Calculated properties

A neutral Ti vacancy in rutile TiO2 (P42/mnm) (24-atom cell) was studied in r²SCAN (remark: doubtful), where its cell spin magnetic moment equals 4 Bohr magnetons.